rev-vdW-DF2 gives GaAgP₂Se₆ [P-31c] (-1% biaxial strain in the (0001) plane) (remark: doubtful) a directional harmonic mean hole mass ⟨1/m_h*⟩⁻¹ of 0.965 m_0.

PBEsol predicts that Al₃CoCu₂ [P4/mmm] has a density of 5.990 g/cm³, an avg. NN distance r_NN of 2.504 angstrom, a cell parameter a of 2.905 angstrom, a lattice parameter c of 8.770 angstrom and a ⟨d⟩ from the Cu site to its 14 NNs of 2.711 angstrom.